- double perovskite RuTmSr2O6: r²SCAN shear elastic modulus 78 GPa, E 201 GPa
- Fe16Nb15Sb16 [I-43m, No. 217]: r²SCAN E_f -0.20 eV atom⁻¹